First-principles data

Compound & System & Functional & Remark & Core-level P 2p3/2 binding energy (from the vacuum level of the adsorbate-free surface, calibrated to one measured line) [eV] & Core-level P 2p3/2 binding-energy shift (relative to the substrate's own line) [eV] \\
\hline
bare (110) face of InP & surface P atom (bonded to 3 In, and to O of the adsorbate; 0.2 Å below the adsorbate-free surface's top heavy atom; one of 2 alike) beside intact adsorbed RuO4, adsorbate coverage of 0.68 per nm² & PBEsol ΔSCF on r2SCAN+rVV10 geometries & its lab check passed, but had no case like this; partly dissociated, with a bond stretched by over 18%; at best metastable, as a reacted form is lower & 134.78 & 1.27 \\